Crystal & Symmetry & Case & Theory & Remark & Result & experiment \\
\hline
tetragonal Al2GeSe & I-42d, tetragonal & temperature: 300, mass of: Al, mass: 9.0 & Boltzmann equation in r2SCAN, with Al's mass set to 9 & - & κl,avg (300 K, BTE, r2SCAN, mass of one element modified) 33.46 W/(m K); maximum directional κL at 300 K from the r2SCAN phonon Boltzmann transport equation with one element's mass modified 34.93 W/(m K); minimum over directions of the lattice thermal conductivity κl at 300 K from r2SCAN Boltzmann transport with mass substitution on one element 30.51 W/(m K); ratio of κph along the most conductive direction to that along the least conductive at 300 K with one element assigned a different mass (Boltzmann transport, r²SCAN meta-GGA) 1.14; direction-averaged κL at 300 K without isotope scattering (r2SCAN phonon BTE, modified atomic mass for one element) 41.11 W/(m K); average phonon linewidth-to-frequency ratio at 300 K from the r2SCAN Boltzmann transport equation with the mass of one element modified 0.70 % & - \\
monoclinic Zn2AlTaN4 & Pm, monoclinic & - & DFT-r2SCAN & - & lattice thermal conductivity along the a axis at 300 K from the Boltzmann transport equation with r2SCAN 8.36 W/(m K); phonon thermal conductivity along b at 300 K from r²SCAN Boltzmann transport calculations 13.82 W/(m K); lattice thermal conductivity κL in the c direction at 300 K from the phonon BTE with the r2SCAN functional 8.53 W/(m K); Λ at κ_cum/κL = 0.5 (r2SCAN phonon BTE, 300 K) 55.2 nm; κL (avg., isotopically pure, 300 K, r2SCAN-BTE) 10.38 W/(m K); 4ph scattering rate Γ_4ph normalised by the total rate for heat-carrying modes at 300 K (BTE with r2SCAN force constants) 7.3 % & - \\
trigonal PdO2 & P-3m1, trigonal & carriers: electrons & a model fitted to full electron-phonon transport (PBEsol, on bands fitted to HSE06's) & - & highest direction-averaged electron power factor (PF), modelled by a fit to full matrix elements 47 μW/(cm K²) & - \\
orthorhombic Y2Zr2O7 & Ama2, orthorhombic & - & DD-r2SCANH with spin-orbit coupling & - & lowest direct band-to-band transition energy minus band gap in DD-r2SCANH 0.06 eV & - \\
alpha-AlO(OH) & - & - & DFT-r2SCAN & - & ion-clamped dielectric constant 2.92; lowest zone-centre optical mode frequency 159 cm-1; wavenumber of the highest vibrational mode at the Brillouin zone center with TO–LO splitting 3281 cm-1; mean polar phonon frequency 459 cm-1 & - \\
(NO)F·4HF & Cc & (110) surface & r2SCAN+rVV10 & - & surface energy per unit area 0.2 J/m2 & - \\
CuScS2 & Pnma & - & r2SCANh & - & ion-clamped dielectric constant 7.83; lowest zone-centre optical mode frequency 52 cm-1; wavenumber of the highest vibrational mode at the Brillouin zone center with TO–LO splitting 404 cm-1 & - \\
GeVO4 & I41md & - & Boltzmann equation in r2SCAN+U & - & wave-like tunneling fraction of the lattice thermal conductivity at 300 K from the Boltzmann transport equation with r2SCAN+U 3.48 %; r2SCAN+U BTE mode-averaged phonon linewidth normalized by frequency at 300 K 1.52 % & - \\
tetragonal Ca4LaBiTe4 & I4/m, tetragonal & gap: HSE06, wavelength: 248, period: 100, width: 30, height: 150 & an index that was given by hand & with an index that was given by hand & ER of the wire-grid polarizer (WGP) at 248 nm 62.9 dB; WGP transmission T (λ = 248 nm) 41 %; refractive index n of the film at 248 nm 2.80; optical constant k of the film at 248 nm 1.61 & - \\
monoclinic ordered Zr0.5Ti0.5O2 & P2/c, monoclinic & - & DFT-r2SCAN & - & V/N 13 Å³ per atom & - \\
cubic Sc3Ru4Sn & Im-3m, cubic & - & r2SCAN, with independent particles & - & optical constant k of the film at 365 nm 2.48; refractive index n of the film at 365 nm 3.92 & - \\
tetragonal W7GeSi4 & P4/nmm, tetragonal & - & DFT-r2SCAN & - & formation energy per atom -0.1 eV/atom & - \\
rhombohedral Sc4Ru5In(0001) slab & R-3m, rhombohedral & - & DFT-r2SCAN & - & surface energy per unit area 2.0 J/m2 & - \\
monoclinic Zn(IO3)2 & P2_1, monoclinic & - & r2SCAN+rVV10 & - & V/N 14 Å³ per atom & - \\
tetragonal Ta5C4 & I4/m, tetragonal & - & DFT-r2SCAN & - & G 183 GPa; E-modulus 455 GPa & - \\
CoTaNb2O5 & Amm2 & - & r2SCAN+U, with independent particles & - & optical constant k of the film at 365 nm 1.58; refractive index n of the film at 365 nm 2.30 & - \\
CrB-type YGe & Cmcm, orthorhombic & spin-orbit: if heavy & linear response in r2SCAN & - & electron-phonon mass enhancement parameter λ 0.32 & - \\
trigonal Mn3Nb6O11 & P-3m1, trigonal & - & r2SCAN+U & - & formation energy per atom -2.5 eV/atom & - \\
Na5Ca3Pd & P-62m & - & DFT-r2SCAN & - & magnetic moment 0.0 μ_B/atom & - \\
Al2O3 & Cm & - & r2SCAN, of the electrons alone, at long wavelengths & - & refractive index anisotropy (Δn) 0.033; real part of the refractive index 1.688 & Al2O3 (phase not stated): size of the birefringence 0.008, refractive index 1.8 (at 589 nm) \\
Cs2CdGeTe4 & Fddd & - & DFT-HSE06 & - & calculated E_gap 1.6 eV & - \\
monoclinic MgAs2Se4 & C2/m, monoclinic & - & DFT-r2SCAN & - & bulk modulus K 18 GPa & - \\
orthorhombic Zr6S & F222, orthorhombic & - & DFT-r2SCAN & - & V/N 22 Å³ per atom & - \\
NiPdO2 & Pmmm & temperature: 300 & Boltzmann equation in PET-MAD, on a structure that the potential relaxed and DFT didn't & without scattering by electrons & MLIP-BTE ⟨κ_lat⟩ at 300 K 108.87 W/(m K); lattice thermal conductivity (LTC) along the highest-LTC direction, MLFF-based BTE, 300 K 128.54 W/(m K); lattice thermal conductivity along the least conductive direction at 300 K (BTE, machine-learned potential) 98.96 W/(m K); ratio of maximum to minimum directional lattice thermal conductivity at 300 K from the Boltzmann transport equation with a machine learning interatomic potential 1.30; isotropic average of κl at 300 K in the absence of isotopic disorder (MLFF-based Boltzmann transport calculation) 125.83 W/(m K); MLIP lattice thermal conductivity in the a direction at 300 K from the phonon BTE 128.54 W/(m K) & - \\